Computed values

Task: estimate the HSE06 at r2SCAN's lattice result for hydrogen in an interstitial position paired with the boron vacancy in c-boron nitride (trigonal C_3v center, charge q = -2).
Answer: hydrogen–nitrogen bond distance in the defect center 1.052 Å and H...N separation between the hydrogen of the defect and the closest acceptor it points towards 1.958 Å